r²SCAN gives the (110) surface of Co4PdNi (Amm2) (4.3 Å film) a magnetic moment per atom of 1.48 Bohr magnetons per atom. DFT-LDA gives a neutral vacancy on the Ge sublattice (site 2 of 2) in ScGeSbTe4 (P1) (28-atom simulation cell, with respect to the elemental phases) (remark: doubtful: it includes the strain energy of another functional's geometry) a formation enthalpy of 0.46 eV. SOGGA gives Ti4Fe2As3 (Amm2) a theoretical band-gap energy of 0.00 eV. r²SCAN predicts that Li2CdGeS4 (Pmn21) has a ΔEf of -1.02 eV per atom.